{"compound": "N2 Sc1 Ti1", "space_group": "Pmmn", "system": "with the lattice vectors of ScInN2", "method": "GGA-PBE", "mean distance to the nearest neighbour [Å]": 2.262, "mean distance from the Ti site to its 6 nearest neighbours [Å]": 2.271}
{"compound": "Ga1 H1 O2", "space_group": "Pmn21", "system": "with the lattice vectors of HInO2", "method": "GGA-PBEsol", "mean distance to the nearest neighbour [Å]": 1.453, "mean distance from the Ga site to its 6 nearest neighbours [Å]": 2.162}
{"compound": "NbTi", "space_group": "Cmmm", "system": "on the lattice of NbMn", "method": "GGA-PBEsol", "mean distance to the nearest neighbour [Å]": 2.551, "mean distance from the Ti site to its 14 nearest neighbours [Å]": 2.810}
{"compound": "Hf3 O8 Si1", "space_group": "Pmm2", "system": "with the lattice vectors of Hf3TiO8", "method": "DFT-LDA", "mean distance to the nearest neighbour [Å]": 1.902, "mean distance from the Si site to its 4 nearest neighbours [Å]": 1.808}
{"compound": "Ag1 In6 Ni5", "space_group": "Pmmm", "system": "[100], [010] shear strain component = +4.5%", "method": "GGA-PBE", "mean distance to the nearest neighbour [Å]": 2.634, "shortest distance from Ni to its first shell of neighbours [Å]": 2.601, "longest distance from Ni to its first shell of neighbours [Å]": 2.828}
{"compound": "BiFeO3", "space_group": "R3c", "system": "+1% biaxial strain in the (0001) plane, other dimensions held", "method": "GGA-PBEsol", "remark": "not the ground state", "mean distance to the nearest neighbour [Å]": 2.040, "shortest distance from Bi to its first shell of neighbours [Å]": 2.365, "longest distance from Bi to its first shell of neighbours [Å]": 2.451}
{"compound": "Ir1 Si1 Zr1", "space_group": "Pnma", "system": "with the lattice vectors of TaIrSi", "method": "GGA-PBEsol", "mean distance to the nearest neighbour [Å]": 2.482, "mean distance from the Zr site to its 15 nearest neighbours [Å]": 2.945}
{"compound": "PTO", "space_group": "R3m", "system": "with the lattice vectors of BaTiO3", "method": "GGA-PBEsol", "mean distance to the nearest neighbour [Å]": 1.989, "mean distance from the Pb site to its 12 nearest neighbours [Å]": 2.854}
{"compound": "GaVS2Se2", "space_group": "Pm", "system": "+1.2% shear strain between [001] and [010]", "method": "PBE+D3(BJ)", "mean distance to the nearest neighbour [Å]": 2.382, "shortest distance from Ga to its first shell of neighbours [Å]": 2.397, "longest distance from Ga to its first shell of neighbours [Å]": 2.590}
{"compound": "B2 V3", "space_group": "P4/mbm", "system": "[001], [100] shear strain component = +3%", "method": "r²SCAN", "mean distance to the nearest neighbour [Å]": 2.071, "shortest distance from B to its first shell of neighbours [Å]": 1.787, "longest distance from B to its first shell of neighbours [Å]": 1.787}
{"compound": "As1 Cl1 Hg2", "space_group": "P3m1", "method": "GGA-PBE", "remark": "doubtful", "mean distance to the nearest neighbour [Å]": 2.672}
{"compound": "ordered MgS0.25Se0.75", "space_group": "Pm", "system": "-3.6% uniaxial deformation along [001], cell otherwise fixed", "method": "GGA-PBEsol", "mean distance to the nearest neighbour [Å]": 2.478, "shortest distance from Se to its first shell of neighbours [Å]": 2.519, "longest distance from Se to its first shell of neighbours [Å]": 2.555}
{"compound": "spinel cadmium aluminate", "system": "+1.6% uniaxial deformation along [001], cell otherwise fixed", "method": "GGA-PBEsol", "mean distance to the nearest neighbour [Å]": 1.974, "shortest distance from O to its first shell of neighbours [Å]": 1.949, "longest distance from O to its first shell of neighbours [Å]": 2.124}
{"compound": "Bi1 F4 K1", "space_group": "Cmmm", "system": "with the lattice vectors of AgBiF4", "method": "GGA-PBEsol", "mean distance to the nearest neighbour [Å]": 2.256, "mean distance from the K site to its 6 nearest neighbours [Å]": 2.465}
{"compound": "ZrTi2Zn2Sn2", "space_group": "Fmmm", "system": "-3% biaxial strain in the (010) plane, other dimensions held", "method": "GGA-PBE", "mean distance to the nearest neighbour [Å]": 2.688, "shortest distance from Ti to its first shell of neighbours [Å]": 2.714, "longest distance from Ti to its first shell of neighbours [Å]": 2.815}
{"compound": "beta-gallium(III) oxide", "space_group": "C2/m", "system": "[001], [010] shear strain component = +2.25%", "method": "GGA-PBEsol", "mean distance to the nearest neighbour [Å]": 1.867, "shortest distance from O to its first shell of neighbours [Å]": 1.840, "longest distance from O to its first shell of neighbours [Å]": 2.107}